bare θ-TaN(0001), ending in Ta, recoil ejection of N from the surface, N atom 1.47 Å below the topmost atom, with 6 N-Ta bonds to the surface, 11.13 eV recoil along the outward surface normal, 0.89 nm² cell, 0 K, single trajectory | r2SCAN molecular dynamics | force pulling the N back (at 38.28 fs): 4.42 eV/Å | force pulling the N back (at 45.78 fs): 2.21 eV/Å | force pulling the N back (at 57.66 fs): 0.95 eV/Å | force pulling the N back (at 72.64 fs): 0.41 eV/Å | force pulling the N back (at 86.63 fs): 0.19 eV/Å